Calculated properties

galena (PbS) (space group Fm-3m), As-for-Pb substitution (As(Pb)) | HSE06 hybrid DFT | r_min(As–S), charge state q = +1 2.29 angstrom | As displacement from the ideal lattice site, charge state +1 0.47 angstrom